DFT results

- Zr5SiSb3 in P63/mcm: r²SCAN interband ε2 (0.5 eV) 65, interband ε2 (0.75 eV) 46, interband ε2 (1 eV) 36, interband ε2 (1.25 eV) 42, interband ε2 (1.5 eV) 35, interband ε2 (2 eV) 19